amorphous multicomponent oxide with In, Ga and Zn cations in a mole ratio of 2:1:3, Zn atom (neighbours O at 1.92, 1.96 and 1.99 Å; H at 1.65 Å; nearest metal Zn at 2.59 Å; 1.65 Å from the defect) at interstitial H (charge -1; as H on metal; nearest metals Zn at 1.6 Å, Zn at 1.7 Å, Ga at 2.5 Å, Zn at 2.5 Å and Ga at 3.0 Å) | r2SCAN ΔSCF (remark: not checked against measurements; a learned potential made the glass; usually not the lowest form at this charge; without the cell's charged background, about 0.2 eV higher per unit of positive charge) | Zn 2p BE shift vs. mean Zn BE of the defect-free film: 0.26 eV